Calculated properties

Mg14HfZn [P-6m2, hexagonal] by r2SCAN meta-GGA => mean Mg Bader volume 15.8 Å3, mean Hf Bader volume 83.8 Å3, mean Zn Bader volume 40.6 Å3